Within HSE06, a substitutional fluorine impurity at the boron site in Ba$_2$Pd$_6$BAs [R-3m] (1 in 4) is found to have an electronic DOS in a window of about ±0.4 eV centered on the Fermi energy of 0.364 states/eV per atom.
Within r2SCAN, Ni2CuAl4 [Cm] is found to have an electronic DOS in a window of about ±0.4 eV centered on the Fermi energy of 0.395 states/eV per atom.
Sc$_2$Ni$_{12}$P$_7$ [P-6] was studied in r2SCAN+rVV10, where its electronic DOS in a window of about ±0.4 eV centered on the Fermi energy equals 0.504 states/eV per atom.
Ca$_4$Pd$_4$AsP$_3$ [Fmm2] was studied in PBEsol, where its electronic DOS in a window of about ±0.4 eV centered on the Fermi energy equals 0.435 states/eV per atom and its excess enthalpy over a mechanical mixture of P-6m2 CaPdAs and P-6m2 CaPdP equals 1.251 meV atom⁻¹.
Within BEEF-vdW, a substitutional lead impurity at the gallium site (next to 2 Ga, 3 Hf and 4 Zr) in HfZrGa$_2$ [Cc] (1 in 16) is found to have an electronic DOS in a window of about ±0.4 eV centered on the Fermi energy of 0.572 states/eV per atom.
V substituting for W in W4Mo5 [I4/mmm] (8.33% V) was studied in r2SCAN, where its electronic DOS in a window of about ±0.4 eV centered on the Fermi energy equals 0.534 states/eV per atom.
Within TASK, a substitutional iron impurity at the niobium site in NbS [P-6m2] (5.56% Fe) is found to have an electronic DOS in a window of about ±0.4 eV centered on the Fermi energy of 0.486 states/eV per atom.
Ba2AgO3 [Immm] was studied in r2SCAN+rVV10, where its electronic DOS in a window of about ±0.4 eV centered on the Fermi energy equals 0.111 states/eV per atom.